Calculated properties

At the DFT-r2SCAN level, Sr3Pd2Pt2Ga4 [P-3m1] shows a heat of formation of -0.73 eV per atom.
According to DFT-r2SCAN, La2Au2Zn [P4/mbm] has an imaginary part of the interband dielectric function at 3 eV of 8.4 and an imaginary part of the interband dielectric function at 5 eV of 5.0.
At the DFT-r2SCAN level, Sr2VN3 [Cmcm] shows a conduction-band effective mass along c of 0.22 m_e, an electron mass parallel to the b-axis of 1.4 m_e and an effective mass of electrons along the crystallographic a axis of 4.5 m_e.
According to DFT-r2SCAN, V5Fe4Ru [P4/mmm] has an imaginary part of the interband dielectric function at 3 eV of 26 and an imaginary part of the interband dielectric function at 5 eV of 9.7.
At the r²SCAN+U level, Ca2NiFeO6 [C2/m] shows a ρλ along the worst axis of 34.0 ×10⁻¹⁶ Ω m² and a current spin polarisation P of 99 %.
According to DFT-r2SCAN, Y3Pt3InSn2 [Amm2] has an Y 4d partial density of states at the Fermi level per eV per Y atom of 0.45, a Pt 5d partial density of states at the Fermi level per eV per Pt atom of 0.13, an In 5s partial density of states at the Fermi level per eV per In atom of 0.016, an In 5p partial density of states at the Fermi level per eV per In atom of 0.28, a Sn 5s partial density of states at the Fermi level per eV per Sn atom of 0.014 and a Sn 5p partial density of states at the Fermi level per eV per Sn atom of 0.29.
At the DFT-r2SCAN level, CaRh2Zn3 [P6/mmm] shows an unscreened free-carrier plasma energy ħω_p of 3.88 eV, a minimum unscreened plasma energy over polarizations of 2.49 eV, a lowest plasmon energy ħω_pl of 12.72 eV, a localised surface plasmon Q factor (−ε1/ε2) for 633 nm light of 0.32, a solar energy absorption of an opaque layer of 39 % and a VLT (10 nm film) of 34 %.
According to r²SCAN+rVV10, Ba2Au3ZnSb4 [P-4m2] has an unscreened free-carrier plasma energy ħω_p of 4.04 eV, a minimum unscreened plasma energy over polarizations of 1.90 eV, a lowest plasmon energy ħω_pl of 11.26 eV, a solar energy absorption of an opaque layer of 47 %, a VLT (10 nm film) of 28 % and a spectral extent of optical hyperbolicity of 0.00 eV.
At the DFT-r2SCAN level, V2Ir9Pt [P4/mmm] shows an electric field gradient Vzz at V of -0.12 ×10²¹ V/m², an asymmetry parameter of the electric field gradient at V of 0.00, an absolute value of the nuclear quadrupole coupling constant of vanadium of 0.156 MHz and a maximum vanadium nuclear quadrupole resonance (NQR) frequency of 0.034 MHz.
According to DFT-r2SCAN, Mn2AuS4 [Fd-3m] has a calculated VBM–CBM gap of 0.00 eV.
According to r²SCAN+rVV10 shifted to the HSE06 gap, Cs3MgSn2Cl9 [P-3m1] has a n(0) of 1.94, a high-frequency dielectric constant ε∞ of 3.75, an index of refraction n for 589 nm light of 2.04, a double refraction at long wavelengths of 0.003, a birefringence at 589 nm of 0.008 and a Vd of 11.
At the r²SCAN+U level, CuFeTeO6 [P42nm] shows a compression modulus of 196 GPa.